transition-state theory on rev-vdW-DF2//r2SCAN+rVV10 gives the reaction Si3H8(g) + H* → Si2H5* + SiH4(g) (exchange with a surface group; the molecule's Si atom gives one of its own H atoms to the leaving group, and takes the surface's) at a surface Si atom at a step's edge on stepped H-covered Si(001)-(2×1) with SB steps of the nonrebonded type (4.73 nm² simulation cell) (remark: not checked against measurements) a log10 r (r in s⁻¹ per free site), from the gas phase at 1 Torr and 400 °C of -7.6, a log10 r (r in s⁻¹ per free site), from the gas phase at 1 Torr and 600 °C of -5.5, a log10 r (r in s⁻¹ per free site), from the gas phase at 1 Torr and 800 °C of -4.1, a log10 r (r in s⁻¹ per free site), from the gas phase at 1 Torr and 1000 °C of -3.2, a lg(k/s⁻¹), adsorbed state → TS, at 400 °C of 0.9 and a lg(k/s⁻¹), adsorbed state → TS, at 600 °C of 3.5.
transition-state theory on HSE06-D3(BJ)//r2SCAN+rVV10 gives the etch step (*O)3Si(CH3) + H2O(g) → (*O)2Si(CH3)(OH) + *OH (H2O breaking the Si-O back bond) on amorphous SiO2 with 4.1 × 10¹⁴ Si-CH3 groups/cm² (Si site with initial Si-O bond lengths of 1.61, 1.64 and 1.66 Å and Si-C of 1.84 Å, cleavage of the 1.66 Å bond, 1.45 nm² surface cell) (remark: r2SCAN+rVV10 missed its lab check on barriers; may include the release of crowding strain; one patch of a glass that a learned potential made; one site of one small amorphous model) a log₁₀ of the barrier-crossing rate (s⁻¹ per free site) from the gas phase at 25 °C and 1 Torr of -18.1, a log₁₀ of the barrier-crossing rate (s⁻¹ per free site) from the gas phase at 250 °C and 1 Torr of -9.2, a log₁₀ of the barrier-crossing rate (s⁻¹ per free site) from the gas phase at 600 °C and 1 Torr of -4.4, a log₁₀[k(25 °C)/s⁻¹] for reaction from the adsorbed complex of -14.6, a log₁₀[k(250 °C)/s⁻¹] for reaction from the adsorbed complex of -3.4 and a log₁₀[k(600 °C)/s⁻¹] for reaction from the adsorbed complex of 2.6.
transition-state theory on HSE06-D3(BJ)//r2SCAN+rVV10 predicts that the etch step (*Ge)(*GeH)(*Si)SiH + H2O(g) → (*Ge)(*Si)SiH(OH) + *GeH2 (H2O breaking the Si-Ge dimer bond) on Si0.5Ge0.5(100)-(2×1) with one H per dimer atom (reactant-state bonds at one Si centre: r(Si–H) = 1.49 Å, r(Si–Si) = 2.36 Å, r(Si–Ge) = 2.40/2.45 Å, cell area = 1.22 nm²) (remark: r2SCAN+rVV10 missed its lab check on barriers; one random arrangement of the alloy) has a log10 r (r in s⁻¹ per free site) from the gas phase at 1 Torr, 25 °C of -14.9, a log10 r (r in s⁻¹ per free site) from the gas phase at 1 Torr, 250 °C of -7.3, a log10 r (r in s⁻¹ per free site) from the gas phase at 1 Torr, 600 °C of -3.2 and a log10 of the rate coefficient in s⁻¹ for crossing the activation barrier from the adsorbed state, 25 °C of -7.9.